At the MGGAC level, AgFr2Cl6 (Fm-3m) (under 3 GPa) shows a calculated band gap of 0.00 eV.